Simulation summary

| formula | symmetry | case | theory | remark | result |
|---|---|---|---|---|---|
| indium monoantimonide | - | Crᵢ | HSE06 | this charge state isn't settled | shortest Cr–Sb bond length, q = +1 2.85 Å |
| rhodium aluminide | Pm3̄m, cubic | bound N–vacancy pair, with the vacancy on the Rh site,, N next to 4 Al and 1 Rh | r²SCAN | - | N LVM energy (lowest of 3 modes, fixed host) 62 meV; intermediate ħω of the three localized N modes in a rigid host lattice 68 meV; highest vibrational mode energy ħω of N (host atoms fixed) 68 meV |